Calculated properties

r²SCAN gives wurtzite GaAs in P63mc (-1.5% biaxial strain in the (11-20) plane) a lattice thermal conductivity across the c axis at 300 K of 40.92 W/(m K). Experiment gives unstrained GaAs (F-43m) a thermal conductivity of 0.46 W/(cm K) (300 K).
r²SCAN predicts that tetragonal ordered ZnSe<sub>0.5</sub>S<sub>0.5</sub> in P-4m2 (4/4 superlattice) has a lattice thermal conductivity across the c axis at 300 K of 14.95 W/(m K), a lattice thermal conductivity along the c axis at 300 K of 11.21 W/(m K) and a mean lattice thermal conductivity at 300 K with a single isotope of each element of 14.39 W/(m K).